First-principles data

| crystal | system | functional | remark | result |
|---|---|---|---|---|
| adsorbed TiCl<sub>4</sub> on Ge(111):H with every surface Ge site bearing one H | undissociated, 0.80 molecules/nm² | r2SCAN+rVV10 | the gap nearly closes, so it's sensitive to the cell and method | nearest nonbonded approach of adsorbate Ti to surface H 2.74 Å; largest change in d(Ti–Cl) from the free to the adsorbed molecule 0.008 Å |
| Ti(OiPr)4 adsorbed on Si0.5Ge0.5(100)-(2×1), with one H on each dimer atom | undissociated, 0.41 molecules/nm² | r2SCAN+rVV10 | one random arrangement of the alloy | nearest nonbonded approach of adsorbate Ti to surface H 3.37 Å |
| Ti(OMe)4 adsorbed on Si(111), with one H on each top Si atom | coverage 0.87 per nm², intact | r2SCAN+rVV10 | - | nearest nonbonded approach of adsorbate Ti to surface H 3.21 Å; largest change in d(Ti–O) from the free to the adsorbed molecule 0.017 Å |